Simulation summary

r2SCAN+D3(BJ)-ATM predicts that Ga₂InSc₂N₅ (C2/m, No. 12) has a mean electron mass of 0.59 electron masses. HSEsol gives BiGa₂Rh₄Nb₄Sb (I4̄, No. 82) (remark: doubtful) a mean electron mass of 0.25 electron masses. r2SCAN meta-GGA gives CdAsS₂Br (C2/m, No. 12) a mean electron mass of 0.40 electron masses. TASK gives LiScAuIn (F-43m) a mean electron mass of 0.68 electron masses. DFT-LDA gives VCu₂LiSe₂S₂ (P2, No. 3) (remark: doubtful) a mean electron mass of 1.53 electron masses. HSEsol gives In₄BP₃Sb₂ (Cm, No. 8) a mean electron mass of 0.27 electron masses. HSE06 hybrid DFT gives Bi₂Al₅AsSb₂ (R3m, No. 160) a mean electron mass of 0.10 electron masses. HSE06+D3(BJ) predicts that P₄O₂S₂TeSe (Cm, No. 8) has a mean electron mass of 0.28 electron masses. r2SCAN+rVV10 gives AuRbCsSb (P2₁/m, No. 11) a mean electron mass of 0.47 electron masses. HLE16 predicts that Ba₄SSe₃ (P4/mmm, No. 123) (remark: doubtful) has a mean electron mass of 0.62 electron masses. r2SCAN+D3(BJ)-ATM predicts that Li2YSbTe4 (P2/m) (remark: doubtful) has a mean electron mass of 0.27 electron masses. DFT (PBEsol) predicts that Zn₅CdMgSe₇ (R3m, No. 160) has a mean electron mass of 0.10 electron masses. r2SCAN meta-GGA predicts that Rh₃Cu₂LiS₆ (R3̄, No. 148) has a mean electron mass of 0.30 electron masses. r2SCAN+D4 predicts that Zn₂HgMg₂Te₅ (R3m, No. 160) has a mean electron mass of 0.11 electron masses. DFT (PBEsol) predicts that Rb3GaF6 (P-1) has a mean electron mass of 0.49 electron masses. r2SCAN meta-GGA predicts that KYIn2I5Cl (P1) (remark: doubtful: two programs disagree under PBEsol) has a mean electron mass of 1.69 electron masses. r2SCAN+rVV10 predicts that Ta₂Ca₃O₈ (R3̄m, No. 166) has a mean electron mass of 0.46 electron masses. r2SCAN+D4 gives MgBa₂F₆ (P3̄m1, No. 164) a mean electron mass of 0.85 electron masses. r2SCAN meta-GGA predicts that KCaP (P-62m) has a mean electron mass of 0.20 electron masses. MVS predicts that PtSrO₃ (Cmcm, No. 63) has a mean electron mass of 1.34 electron masses. rMS-RPBEl predicts that Al₃As₂N (Cmc2₁, No. 36) (remark: doubtful) has a mean electron mass of 0.40 electron masses. r2SCAN meta-GGA predicts that Sb2GaN2As (P3m1) has a mean electron mass of 0.15 electron masses. DFT (PBEsol) predicts that ZnHgMg₂Se₄ (Pmm2, No. 25) has a mean electron mass of 0.11 electron masses. DFT (PBEsol) gives ZrIrSb (F-43m) a mean electron mass of 0.40 electron masses.